DFT results

| Formula | System | Theory | Remark | Result |
|---|---|---|---|---|
| a shorted capacitor of wurtzite Al0.67Sc0.33N (0001) between Ti-ended TiN(111) electrodes | 8 cation planes thick, ordered alloy with zigzag chains of the rarer cation, rock-salt TiN strained to fit the film, abrupt single-domain model, polarized from bottom to top, with one N vacancy in the layer of cation plane 3 from the bottom, one per 55 Å², neutral cell | PBEsol with a finer k-mesh on r2SCAN+rVV10 geometries | not checked against measurements; the electrode is strained by up to 5.6% | defect formation energy of the vacancy (chemical potential from N2 at 0 K, no correction applied) 4.40 eV |
| a shorted capacitor of wurtzite AlN (0001) between Al(111) electrodes | 8 cation planes thick, fcc Al strained to fit the film, abrupt single-domain model, polarized from bottom to top, with one N vacancy in the layer of cation plane 5 from the bottom, one per 58 Å², neutral cell | r2SCAN+rVV10 | not checked against measurements; an electrode reconstructed | defect formation energy of the vacancy (chemical potential from N2 at 0 K, no correction applied) 6.02 eV; excess Bader electron count due to the defect, summed over the bottom electrode's own atoms 0.26; number of electrons donated by the defect to the top electrode's own atoms (Bader analysis) -0.13 |